Calculated properties

Compound & Symmetry & Functional & Bulk modulus [GPa] \\
\hline
Hg₆S₃Te₂Se & P31m & PET-OMAD-S (machine-learned potential) & 48 \\